compound & symmetry & case & functional & remark & result \\
\hline
zinc blende SiC & - & $\mathrm{B_{Si}}$–$\mathrm{B_{C}}$, 3C polytype, charge -1, spin 1/2, about C3v symmetry, nucleus: B with 3 Si at 1.93 Å and 1 B at 2.06 Å, part of the defect and with the most spin & PBEsol on HSE06 geometries & - & ¹¹B isotropic HFCC 44.6 MHz; ¹¹B anisotropic hyperfine constant b (A∥ = a + 2b) 21.3 MHz; ¹¹B nuclear quadrupole coupling eQV_zz/h 2.30 MHz; N↑ − N↓ in the atom's Voronoi cell 0.322 electrons \\
BN & F$\bar{4}$3m, cubic & $\mathrm{V_{N}}$–$\mathrm{C_{B}}$, charge +1, spin 1/2, about C3v symmetry, nucleus: B with 3 N at 1.52 to 1.54 Å, 2.75 Å from the atom with the most spin, mean of 3 alike & r2SCAN on HSE06 geometries & in a test radical the isotropic part was over 25% off the all-electron value & ¹¹B isotropic HFCC 40.8 MHz; ¹¹B anisotropic hyperfine constant b (A∥ = a + 2b) 5.36 MHz \\
wurtzite AlN & P6$_3$mc, hexagonal & $\mathrm{B_{Al}}$–$\mathrm{B_{Al}}$, charge +1, spin 1/2, about C1 symmetry, nucleus: B with 4 N at 1.60 to 1.66 Å, part of the defect, 1.6 Å from the atom with the most spin & PBEsol on HSE06 geometries & - & ¹¹B isotropic HFCC -17.7 MHz; ¹¹B anisotropic hyperfine constant b (A∥ = a + 2b) 2.11 MHz; ¹¹B nuclear quadrupole coupling eQV_zz/h -0.30 MHz; N↑ − N↓ in the atom's Voronoi cell -0.006 electrons \\
MgO & Fm$\bar{3}$m, cubic & $\mathrm{N_{O}}$–$\mathrm{B_{Mg}}$, charge +1, spin 1/2, about Cs symmetry, nucleus: B with 2 O at 1.41 Å, 1 N at 1.44 Å and 3 Mg at 2.43 to 2.47 Å, part of the defect, 1.44 Å from the atom with the most spin & DD-PBE0 on HSE06 geometries & this charge is never the stable one & ¹¹B isotropic HFCC -31.4 MHz; ¹¹B anisotropic hyperfine constant b (A∥ = a + 2b) 4.09 MHz; ¹¹B nuclear quadrupole coupling eQV_zz/h 3.54 MHz; N↑ − N↓ in the atom's Voronoi cell -0.010 electrons \\
alpha-quartz SiO$_2$ & P3$_2$21, trigonal & $\mathrm{Na_{i}}$–$\mathrm{B_{Si}}$, charge -1, spin 1/2, about C1 symmetry, nucleus: B with 4 O at 1.44 to 1.51 Å, part of the defect, 5.3 Å from the atom with the most spin & PBEsol on HSE06 geometries & this charge is never the stable one & ¹¹B isotropic HFCC 0.22 MHz; ¹¹B anisotropic hyperfine constant b (A∥ = a + 2b) 0.14 MHz; ¹¹B nuclear quadrupole coupling eQV_zz/h -0.68 MHz; N↑ − N↓ in the atom's Voronoi cell 0.000 electrons \\